Simulation summary

## the reaction CH3OH* → CH3O* + H* on Ir(111) precovered with 1.9 hfac per nm², 1.61 nm² cell, hfac: hexafluoroacetylacetonate
optB88-vdW//rev-vdW-DF2 results
remark: the same calculation in rev-vdW-DF2 missed its lab check on clean surfaces' barriers; the barrier may be too high, as the path starts above the reactants' lowest state; any barrier to entering the layer is left out
apparent activation barrier, referenced to the gas-phase reactant: 0.10 eV